bulk MgF2 [P42/mnm], etch reaction MgF2(s) + 2 CH3CN(g) → MgF2(CH3CN)2(g) / ωB97M-V//r2SCAN+rVV10 (remark: only r2SCAN+rVV10 has a lab check's verdict) / overall reaction energy, normalised to the number of atoms removed: 2.46 eV
ZnF2(110) with one added ZnF2 unit, reaction Zn* + 2 F* + H(Me2amd)(g) → ZnF(Me2amd)(g) + HF(g) (Me2amd = N,N'-dimethylacetamidinate) at the added Zn atom (originally bonded to 5 F), 1.65 nm² cell / rev-vdW-DF2//r2SCAN+rVV10 (remark: r2SCAN+rVV10 missed its lab check on which materials etch) / overall reaction energy, normalised to the number of atoms removed: 1.71 eV
(100) surface of β-ZrF4 with one ZrF4 unit added, reaction Zr* + 4 F* + HBr(g) → ZrF3Br(g) + HF(g) at the added Zr atom (originally bonded to 6 F), 1.54 nm² slab cell / HSE06-D3(BJ)//r2SCAN+rVV10 (remark: r2SCAN+rVV10 missed its lab check on which materials etch) / overall reaction energy, normalised to the number of atoms removed: 1.76 eV
MgCl2 bulk phase [R-3m], etch reaction MgCl2(s) + CNCH3(g) → MgCl2(CNCH3)(g) / HSE06-D3(BJ)//r2SCAN+rVV10 (remark: only r2SCAN+rVV10 has a lab check's verdict) / overall reaction energy, normalised to the number of atoms removed: 1.70 eV
fluorinated α-phase Al2O3(0001) with 10.2 F per square nanometre, reaction Al* + 3 F* + PEt3(g) → Al vacancy + AlF3(PEt3)(g) at a top Al atom (originally bonded to 3 F and 3 O), for a reconstructed variant of the surface, lateral cell area 1.37 nm² / HSE06-D3(BJ)//r2SCAN+rVV10 (remark: not checked against measurements; the surface has many rebuilt forms, and lower ones may exist) / overall reaction energy, normalised to the number of atoms removed: 2.78 eV
fluorinated monoclinic HfO2(-111) surface at a F coverage of 18.3 nm⁻², reaction Hf* + 4 F* + 2 CO(g) → Hf vacancy + HfF4(CO)2(g) at a top Hf atom (originally bonded to 6 F; already out on the surface, 6.3 Å from its lattice site), for a reconstructed variant of the surface, lateral cell area 1.31 nm² / HSE06-D3(BJ)//r2SCAN+rVV10 (remark: not checked against measurements; the surface has many rebuilt forms, and lower ones may exist; the surface is metastable, as it has a lower form) / overall reaction energy, normalised to the number of atoms removed: 1.92 eV
BaF2(111) surface, reaction Ba* + 2 F* + SiH4(g) → Ba vacancy + BaHF(g) + SiH3F(g) at a top Ba atom (originally bonded to 7 F), 1.48 nm² slab cell / r2SCAN+rVV10 (remark: this method missed its lab check on which materials etch) / overall reaction energy, normalised to the number of atoms removed: 7.22 eV
GaF3(01-12) at its fivefold site, reaction Ga* + 3 F* + 2 SiBr4(g) → Ga vacancy + GaFBr2(g) + 2 SiFBr3(g) at a top Ga atom (originally bonded to 5 F), 2.01 nm² slab cell / HSE06-D3(BJ)//r2SCAN+rVV10 (remark: r2SCAN+rVV10 missed its lab check on which materials etch) / overall reaction energy, normalised to the number of atoms removed: 2.19 eV
clean bixbyite Y2O3(111), reaction Y* + 3 Htfac(g) → Y vacancy holding 3 H + Y(tfac)3(g) (tfac = trifluoroacetylacetonate) at a top Y atom (originally bonded to 5 O), 1.94 nm² slab cell / r2SCAN+rVV10 (remark: this method missed its lab check on which materials etch) / overall reaction energy, normalised to the number of atoms removed: -1.83 eV
LaCl3(10-10), reaction La* + 3 Cl* + 2 CH3COOH(g) → La vacancy + LaCl(CH3COO)2(g) + 2 HCl(g) at a top La atom (originally bonded to 8 Cl), 1.96 nm² cell / HSE06-D3(BJ)//r2SCAN+rVV10 (remark: r2SCAN+rVV10 missed its lab check on which materials etch) / overall reaction energy, normalised to the number of atoms removed: 4.73 eV
ScF3(100) at its fivefold site, reaction Sc* + 3 F* + Hacnac(g) → Sc vacancy + ScF2(acnac)(g) + HF(g) (acnac = 4-iminopent-2-en-2-olate) at a top Sc atom (originally bonded to 5 F), 1.62 nm² slab cell / rev-vdW-DF2//r2SCAN+rVV10 (remark: r2SCAN+rVV10 missed its lab check on which materials etch; includes a rearrangement of the surface; the vacancy's form may be peculiar to r2SCAN+rVV10) / overall reaction energy, normalised to the number of atoms removed: 4.52 eV
HfF4(100) surface, reaction Hf* + 4 F* + NH3(g) → Hf vacancy + HfF3(NH2)(g) + HF(g) at a top Hf atom (originally bonded to 6 F), 1.52 nm² slab cell / r2SCAN+rVV10 (remark: this method missed its lab check on which materials etch) / overall reaction energy, normalised to the number of atoms removed: 4.84 eV
amorphous HfOF2, reaction Hf* + 4 F* + 4 HI(g) → Hf vacancy + HfI4(g) + 4 HF(g) at a top Hf atom (originally bonded to 6 F), 1.39 nm² cell / HSE06-D3(BJ)//r2SCAN+rVV10 (remark: r2SCAN+rVV10 missed its lab check on which materials etch; one site of one small amorphous model) / overall reaction energy, normalised to the number of atoms removed: 3.37 eV
bulk SrF2 [Fm-3m], etch reaction SrF2(s) + 2 NH3(g) → SrF2(NH3)2(g) / ωB97M-V//r2SCAN+rVV10 (remark: only r2SCAN+rVV10 has a lab check's verdict) / overall reaction energy, normalised to the number of atoms removed: 2.96 eV
SnF4 bulk phase [I4/mmm], etch reaction SnF4(s) + 3 HNMe2(g) → SnF(NMe2)3(g) + 3 HF(g) / r2SCAN+rVV10 / overall reaction energy, normalised to the number of atoms removed: 3.70 eV
TiO2 bulk phase [P42/mnm], etch reaction TiO2(s) + 4 CH3SH(g) → Ti(SCH3)4(g) + 2 H2O(g) / HSE06-D3(BJ)//r2SCAN+rVV10 (remark: only r2SCAN+rVV10 has a lab check's verdict) / overall reaction energy, normalised to the number of atoms removed: 2.42 eV
α-AlF3(01-12) at its sixfold site, reaction Al* + 3 F* + 3 NH3(g) → Al vacancy + Al(NH2)3(g) + 3 HF(g) at a top Al atom (originally bonded to 6 F), 1.92 nm² cell / r2SCAN+rVV10 (remark: this method missed its lab check on which materials etch) / overall reaction energy, normalised to the number of atoms removed: 8.82 eV
InF3 bulk phase [R-3c], etch reaction InF3(s) + DME(g) → InF3(DME)(g) (DME = 1,2-dimethoxyethane) / RPBE//r2SCAN+rVV10 (remark: only r2SCAN+rVV10 has a lab check's verdict) / overall reaction energy, normalised to the number of atoms removed: 1.07 eV
chlorine-terminated m-HfO2(-111) with a Cl surface density of 9.2 nm⁻², reaction Hf* + 4 Cl* + 4 Htfac(g) → Hf vacancy + Hf(tfac)4(g) + 4 HCl(g) (tfac = trifluoroacetylacetonate) at a top Hf atom (originally bonded to 4 O and 3 Cl), 1.31 nm² slab cell / RPBE//r2SCAN+rVV10 (remark: r2SCAN+rVV10 missed its lab check on which materials etch; includes the strain of a crowded layer; may include a rearrangement of the surface) / overall reaction energy, normalised to the number of atoms removed: -1.66 eV
fluorinated rutile SnO2 (110) facet with 9.3 × 10¹⁴ F atoms/cm², reaction Sn* + 4 F* + Hdmae(g) → Sn vacancy + SnF3(dmae)(g) + HF(g) (dmae = 2-dimethylaminoethoxide) at a top Sn atom (originally bonded to 5 O and 1 F), 1.29 nm² slab cell / ωB97M-V//r2SCAN+rVV10 (remark: r2SCAN+rVV10 missed its lab check on which materials etch; sensitive to the slab's thickness) / overall reaction energy, normalised to the number of atoms removed: 5.14 eV
LaF3 bulk phase [P-3c1], etch reaction LaF3(s) + NH3(g) → LaF2(NH2)(g) + HF(g) / RPBE//r2SCAN+rVV10 (remark: only r2SCAN+rVV10 has a lab check's verdict) / overall reaction energy, normalised to the number of atoms removed: 3.92 eV
CoCl2(10-14) with one added CoCl2 unit, reaction Co* + 2 Cl* + 2 CO(g) → CoCl2(CO)2(g) at the added Co atom (originally bonded to 4 Cl), 1.49 nm² cell / RPBE//r2SCAN+rVV10 (remark: not checked against measurements; another spin state is close in energy; its electronic state is in doubt) / overall reaction energy, normalised to the number of atoms removed: -1.33 eV
CoF2 bulk phase [P42/mnm], etch reaction CoF2(s) + 2 CH4(g) → Co(CH3)2(g) + 2 HF(g) / RPBE//r2SCAN+rVV10 (remark: only r2SCAN+rVV10 has a lab check's verdict) / overall reaction energy, normalised to the number of atoms removed: 4.35 eV
MnCl2 bulk phase [R-3m], etch reaction MnCl2(s) + 2 Hacnac(g) → Mn(acnac)2(g) + 2 HCl(g) (acnac = 4-iminopent-2-en-2-olate) / rev-vdW-DF2//r2SCAN+rVV10 (remark: only r2SCAN+rVV10 has a lab check's verdict; a structure isn't fully relaxed; another spin state is close in energy) / overall reaction energy, normalised to the number of atoms removed: 1.73 eV